Calculated properties

1. NbTa3Co7Cu in P3m1, +3% shear strain between [1-100] and [0001]: GGA-PBEsol mean distance to the nearest neighbour 2.457 Å, shortest distance from Nb to its first shell of neighbours 2.718 Å, longest distance from Nb to its first shell of neighbours 2.928 Å